Calculated properties

When ZnLa2O2Te2 (P42/nmc, No. 137) (temperature: 300) is calculated with Boltzmann equation in PET-MAD, on a structure that the potential relaxed and DFT didn't, the coherence fraction κC/κL at 300 K (MLIP, BTE) is 3 %, the Γ_4ph/Γ_total of heat-carrying modes (300 K, BTE, ML potential) is 8 % and the cutoff MFP giving half of the total lattice thermal conductivity at 300 K by the BTE with a machine-learned force field is 25.4 nm. When Hf2N2Se (P63/mmc, No. 194) (temperature: 300) is calculated with Boltzmann equation in PET-MAD, on a structure that the potential relaxed and DFT didn't, the coherence fraction κC/κL at 300 K (MLIP, BTE) is 1 %, the Γ_4ph/Γ_total of heat-carrying modes (300 K, BTE, ML potential) is 6 % and the cutoff MFP giving half of the total lattice thermal conductivity at 300 K by the BTE with a machine-learned force field is 27.5 nm. When NaBaBi intermetallic (P-62m, No. 189) (temperature: 300) is calculated with Boltzmann equation in PET-MAD, on a structure that the potential relaxed and DFT didn't, the coherence fraction κC/κL at 300 K (MLIP, BTE) is 5 %, the Γ_4ph/Γ_total of heat-carrying modes (300 K, BTE, ML potential) is 15 % and the cutoff MFP giving half of the total lattice thermal conductivity at 300 K by the BTE with a machine-learned force field is 21.2 nm. When K3AsSe4 (R3c) (temperature: 300) is calculated with Boltzmann equation in PET-MAD, on a structure that the potential relaxed and DFT didn't, the coherence fraction κC/κL at 300 K (MLIP, BTE) is 46 %, the Γ_4ph/Γ_total of heat-carrying modes (300 K, BTE, ML potential) is 23 % and the cutoff MFP giving half of the total lattice thermal conductivity at 300 K by the BTE with a machine-learned force field is 2.1 nm.